the aqueous conversion of [MoO2(C6H5O7)(OH)]²⁻ (distorted octahedral, singlet, ligand bound by 1 alcohol O and 2 carboxyl O, protonated at carboxyl O) to [MoO2(C6H5O7)(OH)(H2O)]²⁻ (octahedral, singlet, ligand bound by 1 alcohol O and 1 carboxyl O, protonated at carboxyl O), balanced by liquid water; ligand, in any protonation state: citrate; LC-ωPBE-D3(BJ)/SMD//B3LYP-D4 with no outer waters (remark: not checked against measurements); standard Gibbs energy change at 25 °C 38.7 kJ/mol
aqueous conversion of [Zn(C2H7NO)(OH)(H2O)]⁺ (distorted tetrahedral, singlet, ligand bound by 1 alcohol OH and 1 amine N, protonated at coordinated alcohol O) to [Zn(C2H7NO)(OH)(H2O)3]⁺ (trigonal bipyramidal, singlet, ligand bound by 1 amine N, protonated at alcohol O), balanced by liquid water; ligand, in any protonation state: ethanolamine; r2SCAN-D4/SMD//B3LYP-D4 with no outer waters (remark: not checked against measurements); standard Gibbs energy change at 25 °C 3.3 kJ/mol
aqueous conversion of [Cu(C2H6O7P2)(H2O)3] (square pyramidal, doublet, ligand bound by 2 phosphoryl O, protonated at alcohol O and phosphoryl O ×2) to [Cu(C2H6O7P2)(H2O)4] (octahedral, doublet, ligand bound by 2 phosphoryl O, protonated at alcohol O and phosphoryl O ×2), balanced by liquid water; ligand, in any protonation state: 1-hydroxyethane-1,1-diphosphonate; r2SCAN-D4/SMD//B3LYP-D4 with no outer waters (remark: not checked against measurements); standard Gibbs energy change at 25 °C 5.4 kJ/mol
aqueous conversion of [TiCl2(H2O)4]²⁺ (octahedral, singlet) to [TiCl2(H2O)5]²⁺ (pentagonal bipyramidal, singlet), balanced with H2O(l); LC-ωPBE-D3(BJ)/SMD//B3LYP-D4 with no outer waters (remark: not checked against measurements); standard Gibbs energy change at 25 °C 30.2 kJ/mol
aqueous conversion of [Sn(C6H5N3)(OH)(H2O)2]⁺ (distorted seesaw, singlet, ligand bound by 1 ring N, protonated at ring N) to [Sn(C6H4N3)(H2O)3]⁺ (seesaw, singlet, ligand bound by 1 ring N), balanced by liquid water; ligand, in any protonation state: benzotriazole; ωB97M-V/SMD//B3LYP-D4 with no outer waters (remark: not checked against measurements); standard Gibbs energy change at 25 °C 4.6 kJ/mol
aqueous conversion of [Cd(C3H3N2)(H2O)5]⁺ (octahedral, singlet, ligand bound by 1 ring N) to [Cd(C3H3N2)(H2O)4]⁺ (trigonal bipyramidal, singlet, ligand bound by 1 ring N), balanced by liquid water; ligand, in any protonation state: pyrazole; PBE0-D3(BJ)/SMD//B3LYP-D4 with no outer waters (remark: not checked against measurements); standard Gibbs energy change at 25 °C 2.0 kJ/mol
aqueous conversion of [CoBr(H2O)5]⁺ (octahedral, quartet) to [CoBr(H2O)4]⁺ (trigonal bipyramidal, quartet), balanced with H2O(l); LC-ωPBE-D3(BJ)/SMD//B3LYP-D4 with no outer waters (remark: not checked against measurements); standard Gibbs energy change at 25 °C 6.0 kJ/mol
aqueous conversion of [Hf(NH2O)(OH)3(H2O)2] (distorted pentagonal bipyramidal, singlet, ligand bound by 1 O on N and 1 amine N) to [Hf(NH2OH)(OH)4(H2O)] (octahedral, singlet, ligand bound by 1 O on N, protonated at amine N), balanced by liquid water; ligand, in any protonation state: hydroxylamine; PBE0-D3(BJ)/SMD//B3LYP-D4 with no outer waters (remark: not checked against measurements); standard Gibbs energy change at 25 °C -6.3 kJ/mol
aqueous conversion of [Y(OH)3(H2O)4] (capped octahedral, singlet) to [Y(OH)3(H2O)2] (trigonal bipyramidal, singlet), balanced with H2O(l); LC-ωPBE-D3(BJ)/SMD//B3LYP-D4 with no outer waters (remark: not checked against measurements); standard Gibbs energy change at 25 °C -13.1 kJ/mol
aqueous conversion of [Mo(OH)3(H2O)3]⁺ (octahedral, triplet) to [MoO(OH)(H2O)4]⁺ (octahedral, singlet), balanced with H2O(l); ωB97M-V/SMD//B3LYP-D4 with 12 explicit outer waters and a learned potential's vibrations (remark: not checked against measurements; unsure by about 10 kJ/mol); standard Gibbs energy change at 25 °C 4.0 kJ/mol
aqueous conversion of [VO2(H3PO4)(H2O)3]⁺ (distorted octahedral, singlet, ligand bound by 1 phosphoryl O, protonated at phosphoryl O ×3) to [VO2(H3PO4)(H2O)2]⁺ (trigonal bipyramidal, singlet, ligand bound by 1 phosphoryl O, protonated at phosphoryl O ×3), balanced by liquid water; ligand, in any protonation state: phosphate; r2SCAN-D4/SMD//B3LYP-D4 with no outer waters (remark: not checked against measurements); standard Gibbs energy change at 25 °C 6.9 kJ/mol
the aqueous conversion of [ScF3(H2O)3] (octahedral, singlet) to [ScF3(H2O)4] (pentagonal bipyramidal, singlet), balanced by liquid water; LC-ωPBE-D3(BJ)/SMD//B3LYP-D4 with no outer waters (remark: not checked against measurements); standard Gibbs energy change at 25 °C 34.3 kJ/mol
aqueous conversion of [Pb(H2PO4)(H2O)4]⁺ (roughly square pyramidal, singlet, ligand bound by 1 phosphoryl O, protonated at phosphoryl O ×2) to [Pb(H2PO4)(H2O)5]⁺ (pentagonal pyramidal, singlet, ligand bound by 1 phosphoryl O, protonated at phosphoryl O ×2), balanced by liquid water; ligand, in any protonation state: phosphate; PBE0-D3(BJ)/SMD//B3LYP-D4 with no outer waters (remark: not checked against measurements); standard Gibbs energy change at 25 °C 9.6 kJ/mol
the aqueous conversion of [Bi(NH3)2(H2O)6]³⁺ (dodecahedral, singlet) to [Bi(NH3)2(H2O)5]³⁺ (pentagonal bipyramidal, singlet), balanced by liquid water; PBE0-D3(BJ)/SMD//B3LYP-D4 with no outer waters (remark: not checked against measurements); standard Gibbs energy change at 25 °C -2.6 kJ/mol
aqueous conversion of [In(C6H5O2)(H2O)5]²⁺ (octahedral, singlet, ligand bound by 1 phenolic O, protonated at phenolic O) to [In(C6H5O2)(H2O)6]²⁺ (pentagonal bipyramidal, singlet, ligand bound by 1 phenolic O, protonated at phenolic O), balanced by liquid water; ligand, in any protonation state: catecholate; PBE0-D3(BJ)/SMD//B3LYP-D4 with no outer waters (remark: not checked against measurements); standard Gibbs energy change at 25 °C 25.3 kJ/mol
aqueous conversion of [Cu(C2H3O2)(H2O)5]⁺ (octahedral, doublet, ligand bound by 1 carboxyl O) to [Cu(C2H3O2)(H2O)3]⁺ (square pyramidal, doublet, ligand bound by 2 carboxyl O), balanced by liquid water; ligand, in any protonation state: acetate; r2SCAN-D4/SMD//B3LYP-D4 with no outer waters (remark: not checked against measurements); standard Gibbs energy change at 25 °C 4.8 kJ/mol
the aqueous conversion of [MoO2Cl(OH)(H2O)2] (distorted octahedral, singlet) to [MoO2Cl(OH)(H2O)] (trigonal bipyramidal, singlet), balanced by liquid water; LC-ωPBE-D3(BJ)/SMD//B3LYP-D4 with no outer waters (remark: not checked against measurements); standard Gibbs energy change at 25 °C 9.1 kJ/mol
the aqueous conversion of [Hf(C6H4O2)(OH)4]²⁻ (octahedral, singlet, ligand bound by 2 phenolic O) to [Hf(C6H5O2)(OH)5]²⁻ (octahedral, singlet, ligand bound by 1 phenolic O, protonated at phenolic O), balanced by liquid water; ligand, in any protonation state: catecholate; r2SCAN-D4/SMD//B3LYP-D4 with no outer waters (remark: not checked against measurements); standard Gibbs energy change at 25 °C 25.0 kJ/mol
aqueous conversion of [InBr(H2O)5]²⁺ (octahedral, singlet) to [InBr(H2O)6]²⁺ (pentagonal bipyramidal, singlet), balanced with H2O(l); r2SCAN-D4/SMD//B3LYP-D4 with no outer waters (remark: not checked against measurements); standard Gibbs energy change at 25 °C 14.6 kJ/mol
the aqueous conversion of [Ca(C4H4O6)(H2O)5] (dodecahedral, singlet, ligand bound by 2 alcohol OH and 1 carboxyl O, protonated at coordinated alcohol O ×2) to [Ca(C4H4O6)(H2O)6] (capped square antiprismatic, singlet, ligand bound by 2 alcohol OH and 1 carboxyl O, protonated at coordinated alcohol O ×2), balanced by liquid water; ligand, in any protonation state: L-tartrate; ωB97M-V/SMD//B3LYP-D4 with no outer waters (remark: not checked against measurements); standard Gibbs energy change at 25 °C 13.5 kJ/mol
aqueous conversion of [NbO(OH)2(H2O)3]⁺ (distorted octahedral, singlet) to [NbO(OH)2(H2O)2]⁺ (trigonal bipyramidal, singlet), balanced with H2O(l); PBE0-D3(BJ)/SMD//B3LYP-D4 with no outer waters (remark: not checked against measurements); standard Gibbs energy change at 25 °C 15.3 kJ/mol
aqueous conversion of [Hf(HO2)(OH)3(H2O)2] (distorted pentagonal bipyramidal, singlet, ligand bound by 1 O and 1 OH, protonated at coordinated O) to [Hf(HO2)(OH)3(H2O)] (octahedral, singlet, ligand bound by 1 O and 1 OH, protonated at coordinated O), balanced by liquid water; ligand, in any protonation state: peroxide; LC-ωPBE-D3(BJ)/SMD//B3LYP-D4 with no outer waters (remark: not checked against measurements); standard Gibbs energy change at 25 °C -2.8 kJ/mol
aqueous conversion of [Bi(HO2)2(H2O2)(OH)] (distorted seesaw, singlet, ligand bound by 2 O and 1 OH, protonated at O ×3 and coordinated O) to [Bi(HO2)3(H2O)2] (square pyramidal, singlet, ligand bound by 3 O, protonated at O ×3), balanced by liquid water; ligand, in any protonation state: peroxide; r2SCAN-D4/SMD//B3LYP-D4 with no outer waters (remark: not checked against measurements); standard Gibbs energy change at 25 °C 4.6 kJ/mol
aqueous conversion of [Ga(C6H4O2)(OH)(H2O)3] (octahedral, singlet, ligand bound by 2 phenolic O) to [Ga(C6H4O2)(OH)(H2O)2] (trigonal bipyramidal, singlet, ligand bound by 2 phenolic O), balanced by liquid water; ligand, in any protonation state: catecholate; LC-ωPBE-D3(BJ)/SMD//B3LYP-D4 with no outer waters (remark: not checked against measurements); standard Gibbs energy change at 25 °C -5.2 kJ/mol
aqueous conversion of [La(OH)3(H2O)4] (roughly pentagonal bipyramidal, singlet) to [La(OH)3(H2O)] (tetrahedral, singlet), balanced with H2O(l); PBE0-D3(BJ)/SMD//B3LYP-D4 with no outer waters (remark: not checked against measurements); standard Gibbs energy change at 25 °C -22.8 kJ/mol
aqueous conversion of [MoO3(H2SiO4)]²⁻ (tetrahedral, singlet, ligand bound by 1 O, protonated at O ×2) to [MoO3(H3SiO4)(OH)]²⁻ (trigonal bipyramidal, singlet, ligand bound by 1 O, protonated at O ×3), balanced by liquid water; ligand, in any protonation state: silicate; LC-ωPBE-D3(BJ)/SMD//B3LYP-D4 with no outer waters (remark: not checked against measurements); standard Gibbs energy change at 25 °C 14.8 kJ/mol
the aqueous conversion of [Zn(C4H5NO4)(H2O)3] (octahedral, singlet, ligand bound by 1 amine N and 2 carboxyl O) to [Zn(C4H5NO4)(H2O)2] (square pyramidal, singlet, ligand bound by 1 amine N and 2 carboxyl O), balanced by liquid water; ligand, in any protonation state: L-aspartate; ωB97M-V/SMD//B3LYP-D4 with no outer waters (remark: not checked against measurements); standard Gibbs energy change at 25 °C 7.9 kJ/mol
aqueous conversion of [MoOF(OH)2(H2O)2] (distorted octahedral, doublet) to [MoOF(OH)2(H2O)] (trigonal bipyramidal, doublet), balanced with H2O(l); PBE0-D3(BJ)/SMD//B3LYP-D4 with no outer waters (remark: not checked against measurements); standard Gibbs energy change at 25 °C 3.2 kJ/mol
aqueous conversion of [Ru(C7H4O3)(H2O)4]⁺ (octahedral, doublet, ligand bound by 1 carboxyl O and 1 phenolic O) to [Ru(C7H5O3)(OH)(H2O)3]⁺ (octahedral, doublet, ligand bound by 1 carboxyl O and 1 phenolic O, protonated at carboxyl O), balanced by liquid water; ligand, in any protonation state: salicylate; ωB97M-V/SMD//B3LYP-D4 with no outer waters (remark: not checked against measurements); standard Gibbs energy change at 25 °C 12.9 kJ/mol
aqueous conversion of [Ce(C2H4NO2)(H2O)7]²⁺ (tricapped trigonal prismatic, doublet, ligand bound by 2 carboxyl O) to [Ce(C2H4NO2)(H2O)6]²⁺ (dodecahedral, doublet, ligand bound by 1 amine N and 1 carboxyl O), balanced by liquid water; ligand, in any protonation state: glycinate; LC-ωPBE-D3(BJ)/SMD//B3LYP-D4 with no outer waters (remark: not checked against measurements); standard Gibbs energy change at 25 °C -13.9 kJ/mol
aqueous conversion of [In(C7H5O2)(H2O)5]²⁺ (octahedral, singlet, ligand bound by 1 carboxyl O) to [In(C7H5O2)(H2O)4]²⁺ (octahedral, singlet, ligand bound by 2 carboxyl O), balanced by liquid water; ligand, in any protonation state: benzoate; LC-ωPBE-D3(BJ)/SMD//B3LYP-D4 with no outer waters (remark: not checked against measurements); standard Gibbs energy change at 25 °C 12.8 kJ/mol
aqueous conversion of [Fe(C2O4)(H2O)4] (octahedral, quintet, ligand bound by 2 carboxyl O) to [Fe(C2O4)(H2O)3] (trigonal bipyramidal, quintet, ligand bound by 2 carboxyl O), balanced by liquid water; ligand, in any protonation state: oxalate; ωB97M-V/SMD//B3LYP-D4 with no outer waters (remark: not checked against measurements); standard Gibbs energy change at 25 °C 13.7 kJ/mol